Simulation summary

According to r2SCAN+rVV10 shifted to the HSE06 gap, Ag2HgCl4 (I-4) has a calculated onset above band gap of 0.66 eV, an onset of direct absorption at 10 per μm of 3.58 eV, a direct absorption at 589 nm of 0.00 per μm and an efficiency of an ideal solar cell 0.5 μm thick by direct absorption of 9.7 %.